Simulation summary

With CCSD(T)//ωB97X-D3(BJ), we obtain for the reaction RuH₂(CO)₂(g) + e⁻ → RuH(CO)₂⁺(g) + H⁻(g) + e⁻ (remark: not checked against measurements) a reaction threshold energy from thermochemistry at 0 K of 9.63 eV.
With transition-state theory on r²SCAN+rVV10, we obtain for the reaction MoF6 → MoF5* + F* on bare copper(111) (A = 0.88 nm², P = 10 Pa) (remark: this method missed its lab check on sticking probabilities) an E_a(from adsorbed state, 250 °C) in the Arrhenius rate law of 0.81 eV, a log₁₀ of the Arrhenius prefactor for the surface reaction starting from the adsorbed state, in s⁻¹, at 250 °C of 12.0, a log10 of the forward rate constant from the adsorbed state (s⁻¹) at 250 °C of 4.2, a log10 k_r (reverse reaction, k_r in s⁻¹) at 250 °C of 10.5 and a log10 of forward reaction events per site per second at 250 °C, disregarding the reverse reaction of 3.9.
Calculations on splitting of CH₃CH* into co-products CH₃* and CH* on the (111) face of platinum with harmonic transition-state theory on RPBE//rev-vdW-DF2 yield a base-10 logarithm of the forward reaction rate constant in s⁻¹ at 200 °C of -0.1, a base-10 logarithm of the forward reaction rate constant in s⁻¹ at 300 °C of 2.2, a base-10 logarithm of the forward reaction rate constant in s⁻¹ at 400 °C of 3.8 and a lg(k_rev/s⁻¹) at 300 °C, site-normalised, unit coverages of -1.9.
Calculations on the aqueous equilibrium [Fe(H2O)6]³⁺ + C2H4O7P2⁴⁻ ⇌ [Fe(C2H5O7P2)(OH)(H2O)3]⁻ + 2 H2O (ligand, in any protonation state: 1-hydroxyethane-1,1-diphosphonate) with PBE0-D3(BJ)/SMD//B3LYP-D4 with 12 explicit outer waters (remark: the same calculation in ωB97M-V/SMD missed its lab check; the method's mean absolute error on like measurements is 2.2 log units) yield a log10 of the association constant at 25 °C of 23.5.
With DFT (PBEsol), we obtain for interstitial Fe in β-Ga2O3 [C2/m] (in the lowest form on its migration path) (remark: a rival form or path lies close; the supercell may bias an open shell's anisotropy; not checked against measurements) a P_min (q = +3, E_F at VBM), lowest principal value of the elastic dipole tensor P_ij (P > 0 for expansion) of 13.3 eV, an intermediate principal value of the elastic dipole tensor (positive = expansive) for charge state +3, Fermi level at the VBM of 15.5 eV and a highest elastic dipole principal value for the defect with charge +3, Fermi level at the top of the valence band (expansion positive) of 22.8 eV.
With hybrid DFT (HSE06), we obtain for the Cr(Al) defect in InAl₇N₈ [Cm] (ordered compound, not a random alloy, Wyckoff site 4b, 4 × N at d_avg = 1.89 Å) a nearest-neighbour distance d_NN of Cr (neighbour: N), charge -1 of 2.04 Å and a Cr off-site displacement, q = -1 of 0.11 Å.
With r²SCAN+rVV10, we obtain for the reaction Cd* + 2 F* + 2 Hhfac(g) → Cd vacancy + Cd(hfac)2(g) + 2 HF(g) at a top Cd atom (originally bonded to 7 F) on (111)-oriented CdF₂ surface (1.50 nm² slab cell) (remark: this method missed its lab check on which materials etch) an overall ΔE per removed atom of 3.61 eV.
Calculations on the reaction O-H* + RuCpEt(CO)2 → O-RuEt(CO)2* + CpH (RuCpEt(CO)2 = dicarbonyl(cyclopentadienyl)(ethyl)ruthenium) on hydroxylated m-ZrO₂(1̄11) with 4.5 bridging OH/nm² (A = 1.33 nm², P = 10 Pa) with transition-state theory on r²SCAN+rVV10 (remark: not checked against measurements) yield an Arrhenius desorption energy E_des of the gaseous product, T = 250 °C of 0.87 eV, a log10 A (s⁻¹) for desorption of the gaseous product at 250 °C of 17.5 and a lg(k_des/s⁻¹) for gaseous product desorption, T = 250 °C of 9.1.
With harmonic transition-state theory on rev-vdW-DF2, we obtain for the dissociation of SiI₃OC(CH₃)(CHC(CH₃)(O))* into acac* and SiI₃* on Si-terminated RhSi(011) (MnP structure, b < a < c setting) (acac: acetylacetonate) (remark: this method missed its lab check on barriers; a lower, chelated state may have been missed; only an estimate, as no saddle converged; a reactant or product has no intact minimum; further bonds break past the saddle) a base-10 logarithm of the forward reaction rate constant in s⁻¹ at 200 °C of 5.6, a base-10 logarithm of the forward reaction rate constant in s⁻¹ at 300 °C of 6.7 and a base-10 logarithm of the forward reaction rate constant in s⁻¹ at 400 °C of 7.6.
Calculations on N_Mo in MoSi₂(110) (tetragonal, Mo/Si termination, site depth 4.6 Å) (nitrogen relaxes away from the ideal site) with rev-vdW-DF2 yield a signed vertical distance of N above the clean slab's top atoms of -4.82 Å, an off-centre displacement of the nitrogen atom of 1.25 Å, a distance from the nitrogen atom to its nearest silicon neighbor of 1.76 Å, an atoms-in-molecules (AIM) charge of nitrogen of -2.29 e and a maximum host-atom displacement Δr_max of 0.40 Å.
With optB88-vdW//rev-vdW-DF2, we obtain for the reaction Mo(acac)2* + O* → Mo(acac)* + CH3C(O)2CHC(CH3)O* on Mo(110) (acac: acetylacetonate) (remark: this method puts whole depositions too far uphill) a reaction energy with each species adsorbed separately of 1.50 eV.
Calculations on the reaction Zr(C2H5)3* + F* → Zr vacancy + ZrF(C2H5)3(g) at a top Zr atom (originally bonded to 6 F) on β-ZrF₄ (100) facet (1.54 nm² slab cell) with rev-vdW-DF2//r²SCAN+rVV10 (remark: not checked against measurements) yield a ΔE_des of the etch product of 1.81 eV.
Calculations on the Ag(Sn) defect in ordered inverse spinel Zn₂SnO₄ [P4₁22] with DD-RSH-CAM yield a maximum stable charge state, q_max of 1 e.
Calculations on the aqueous conversion of [AsO2(C2H3O2)(OH)]⁻ (tetrahedral, singlet, ligand bound by 1 carboxyl O) to [As(C2H3O2)(OH)5]⁻ (octahedral, singlet, ligand bound by 1 carboxyl O) (balanced by liquid water; ligand, in any protonation state: acetate) with ωB97M-V/SMD//B3LYP-D4 with 12 explicit outer waters and a learned potential's vibrations (remark: not checked against measurements; unsure by about 10 kJ/mol; a species may have a lower form) yield a ΔG° at 25 °C of 27.0 kJ mol⁻¹.
With r²SCAN with HSE06 band edges, we obtain for Si on Nb's site in B-Nb2O5 [C2/c] (in the growth that favours it most, with chemical potentials relative to the elements of -6.86 eV for Si and -7.36 eV for Nb) (remark: not checked against measurements) an energy of formation for net charge +3 with the electron chemical potential at the VBM of -1.59 eV, an energy of formation for net charge +2 with the electron chemical potential at the VBM of 0.70 eV, an energy of formation for net charge +1 with the electron chemical potential at the VBM of 2.10 eV, an energy of formation for net charge 0 with the electron chemical potential at the VBM of 3.30 eV, an energy of formation for net charge -1 with the electron chemical potential at the VBM of 4.54 eV and a formation energy for E_F in the middle of the band gap of 2.51 eV.
With DFT (r2SCAN), we obtain for orthorhombic Pca2_1 Hf₀.₅Zr₀.₅O₂ with Al and Ce on 6.25% and 3.12% of the cation sites and compensating V_O on 1.56% of the O sites (fully relaxed, single Zr₁₅Hf₁₄Al₂CeO₆₃ SQS) (remark: not checked against measurements) a bulk modulus K (VRH) of 198 GPa and a shear modulus G (VRH) of 96 GPa.
With r²SCAN+rVV10, we obtain for a C atom (in C5H14InO; bonded to 3 H and In; one of 2 alike) of reacted InMe2(OiPr) (turned into C5H14InO (with H from the slab, on O)) on SiO₂(101) (α-cristobalite, single SiOH: 4.9 nm⁻²) (θ = 0.61 nm⁻²) (remark: other products may be lower) a C-H bond distance of 1.09 Å, a C-In bond distance of 2.15 Å and a height z (z = 0 at the top heavy atom of the adsorbate-free surface) of 2.2 Å.
With harmonic transition-state theory on RPBE//rev-vdW-DF2, we obtain for the reaction Ru(acac)* → Ru* + acac* on Ru(10-11) (acac: acetylacetonate) (remark: the barrier may be too low, as DFT didn't follow the whole path) a lg(k_rev/s⁻¹) at 300 °C, site-normalised, unit coverages of 4.8.
Calculations on the reaction Zr(NMe2)* + F* + HNMe2(g) → Zr(NMe2)2* + HF(g) at a top Zr atom (originally bonded to already come out onto the surface, 6.4 Å from its site, and has 6 F) on fluorinated monoclinic ZrO2(-111), with 18.0 F per nm² (in a rebuilt form of the surface, 1.33 nm² cell) with r²SCAN+rVV10 (remark: not checked against measurements; includes a rearrangement of the surface; the surface has many rebuilt forms, and lower ones may exist; the surface is metastable, as it has a lower form) yield an energy change on ligand uptake of 0.94 eV.
With ωB97M-V//r²SCAN+rVV10, we obtain for (1,5-cyclooctadiene)(ethylcyclopentadienyl)iridium adsorbed on hydroxylated α-Al2O3(0001), with 15.3 bridging OH per nm² (adsorbed without dissociation, 0.73/nm²) (remark: not checked against measurements) an adsorption energy (negative if bound) of -1.04 eV.
With r²SCAN+rVV10, we obtain for a shorted capacitor of tetragonal (P4mm) BaTiO3 (001) between Ni-ended NiAl(001) electrodes (17 cation planes thick, ending in TiO2, CsCl-type NiAl strained to fit the film, abrupt single-domain model) (remark: not checked against measurements; carriers spilled into the film in r2SCAN+rVV10, so barriers and fields reflect a pinned band edge, not the interface) an out-of-plane polarization of the mid-film structure, evaluated at zero field of 27.2 μC cm⁻² and a D at the film center of 26.6 μC cm⁻².
Calculations on an In atom (neighbours O at 2.14, 2.14, 2.14, 2.22, 2.24 and 2.32 Å; nearest metal Zn at 3.17 Å; 4.65 Å from the defect) at an O vacancy (charge +1; the missing O was bonded to 1 In, 1 Ga and 1 Zn; nearest metals Ga at 1.7 Å, Zn at 2.0 Å, In at 2.1 Å, In at 3.2 Å and Zn at 3.5 Å) in amorphous In-Ga-Zn-O (In:Ga:Zn = 2:3:1) with DFT (r2SCAN) (remark: a learned potential made the glass; this form is never the stable one in HSE06) yield a s-orbital spin population in the atom's PAW sphere of 0.002 electrons, an on-site p spin magnetisation within the PAW radius of 0.001 electrons and a d spin density integrated over the atom's PAW sphere of 0.000 electrons.
With hybrid DFT (HSE06), we obtain for Ni₂Ga₃ [P3̄m1] (after r2SCAN structural relaxation) a ballistic conductance per unit area across the (0001) plane of 0.495 ×10¹⁵ S/m², a ballistic conductance per unit area across the (101̄0) plane of 0.638 ×10¹⁵ S/m², a ballistic conductance per unit area across the (112̄0) plane of 0.624 ×10¹⁵ S/m² and a ballistic conductance per unit area across the (101̄1) plane of 0.609 ×10¹⁵ S/m².
Calculations on the reaction Si-H* + ZrCl4 → Si-Cl* + ZrHCl3 (ligand's swap with surface hydrogen) on H:Si(100)-2×1 with both atoms of every dimer singly terminated (A_cell = 1.18 nm²) with RPBE//r²SCAN+rVV10 (remark: not checked against measurements) yield an energy of adsorption of the unreacted species (exothermic taken as negative) of 0.41 eV, a reaction energy with reactants and products at infinite separation of 1.23 eV, a net energy change for adsorption plus surface reaction, starting from separated reactants and excluding product desorption of 1.44 eV and an E_des of the gas-phase product of -0.21 eV.
With PBE0-D3(BJ)//ωB97X-D3(BJ), we obtain for the gas-phase dissociative ionization e⁻ + Si(OH)(OEt)3 → Si(OEt)3⁺ + OH + 2 e⁻ (remark: not checked against measurements) a reaction threshold energy from thermochemistry at 0 K of 11.52 eV.
With detailed balance with unit sticking on r²SCAN+rVV10//rev-vdW-DF2, we obtain for CH₃C(CH₃)O on Co(0001) (remark: the same calculation in rev-vdW-DF2 missed its lab check on binding energies) a log10 of the desorption rate constant in s⁻¹ at 200 °C of 5.8, a log10 of the desorption rate constant in s⁻¹ at 300 °C of 7.9 and a log10 of the desorption rate constant in s⁻¹ at 400 °C of 9.4.
With LAK, we obtain for LaPd₂In [P6₃/mmc] (after r2SCAN structural relaxation) an average carrier speed at the Fermi level of 6.52 ×10⁵ m/s.
Calculations on dissociative electron attachment to gas-phase CH₂F₂ yielding F⁻ and CH₂F with ωB97M-V//ωB97X-D3(BJ) (remark: not checked against measurements) yield a reaction threshold energy from thermochemistry at 0 K of 1.76 eV.
With hybrid DFT (HSE06), we obtain for a vacancy of Si next to interstitial H in Si2N2O [Cmc21] (charge -2, spin 1/2, about C1 symmetry, nucleus: N with 2 Si at 1.69 to 1.70 Å, with the most spin) a ¹⁴N principal hyperfine coupling constant (smallest in magnitude) of 2.67 MHz, a ¹⁴N HFC principal value A_ii (second largest in magnitude) of 3.69 MHz, a largest-magnitude principal component of the nitrogen-14 hyperfine interaction of 114 MHz and a part of the ¹⁴N hyperfine constant a_iso due to core-electron spin polarization of -36.3 MHz.
With rev-vdW-DF2 with HSE06 band edges, we obtain for the Clᵢ defect in cubic Sc₂O₃ [Ia3̄] (each chemical potential set to the energy per atom of the pure element) (remark: a lower state may be missing; not checked against measurements) a formation energy for E_F in the middle of the band gap of 2.72 eV and a ground-state defect charge for E_F − E_V = E_g/2 of -1 e.
With ωB97M-V//ωB97X-D3(BJ), we obtain for gaseous RuCl(NH2) (name: amidochlororuthenium) (remark: not checked against measurements; not a one-electron transition, so may not be a spectrum's first strong band) an anion vertical detachment energy of 2.02 eV.
Calculations on substitutional Rh on the Ta site in amorphous Ta₄₀W₃₅Si₂₅ (averaged over the different sites) with PBEsol on r²SCAN geometries (remark: not checked against measurements; a learned potential made the glass; only 2 sites gave a value; sites were chosen for an easy hop of the host's atom) yield a binding energy to a neighboring Ta vacancy (positive = attractive) of 0.00 eV, a migration energy for exchange with a neighbouring Ta vacancy of 0.87 eV and a vacancy-hop activation energy relative to Ta self-diffusion (migration barrier difference minus binding energy) of 0.00 eV.